DFT results

Formula; Symmetry; Case; Method; Result
Pt3Sn2; Cmcm, #63; -; DFT-PBEsol; density of states within about 0.4 eV of the Fermi level 0.387 states/eV per atom
ZrTe2; C2/m; (010) surface, 7.7 Å film; optB88-vdW; work function 5.06 eV